According to r²SCAN, a Zn atom (bonded to 3 O; to 4 O without the defect; 2.54 Å from the defect) at an O vacancy (charge +2; the missing O was bonded to 1 Ga and 2 Zn; nearest metals Zn at 2.4 Å, Zn at 2.5 Å, Ga at 2.7 Å, In at 2.9 Å and Ga at 3.4 Å) in amorphous In-Ga-Zn oxide (In:Ga:Zn = 5:1:3) (remark: such values missed their lab check; a learned potential made the glass) has a quadrupole coupling C_Q of ⁶⁷Zn of 57.5 MHz and a field-gradient asymmetry η of 0.26.